DFT results

Calculations on Sn2GeC (space group No. 115) with AM05 (remark: doubtful: it includes the strain energy of another functional's geometry) yield a mixing energy relative to SnC and SnGe in the F-43m structure of 239.8 meV/atom.

With HISS, we obtain for the (110) facet of Zn4Ru (space group No. 87) (8.8 Å thick film) a computed bandgap of 0.0 eV.

With HSE06 hybrid DFT, we obtain for the (110) surface of La4YAu5 (space group P4/mmm) (5.2 Å film) an E_vac − EF of 2.9 eV.

With r2SCAN meta-GGA, we obtain for the (10-11) facet of NiTaSi (space group No. 166) (6.6 Å thick film) an average DOS within approximately ±0.2 eV of the Fermi level of 0.842 states/eV per atom.

With BEEF-vdW, we obtain for a neutral C interstitial defect in Co6WNb (space group No. 187) (supercell size: 24 atoms) an average DOS within approximately ±0.4 eV of the Fermi level of 0.765 states/eV per atom, a DOS spin polarization near EF of -10.72 %, a total spin magnetic moment of the cell of 4.608 μB and a max. atomic spin moment ms of 0.381 μB.

With PET-OMAD-S (machine-learned potential), we obtain for a substitutional Zn impurity at the Al site in AlRh9V2 (space group No. 123) (1/4 substitution) a substitutional energy of 1.4 eV.

With SevenNet-0 (machine-learned potential), we obtain for ordered Mg0.8Zn0.2Y (space group No. 123) a bulk modulus B of 47 GPa.

Calculations on PbZnF6 (space group No. 148) with HSE06 hybrid DFT yield a computed gap between the highest occupied and lowest unoccupied levels of 4.013 eV.